Crystal	Case	Functional	Minimum Si–Ta interatomic distance [Å]
Si substituted for one N atom 0.8 Å below the N-terminated ε-TaN(10-11) surface	Si shifts off the site during geometry optimization	rev-vdW-DF2	2.57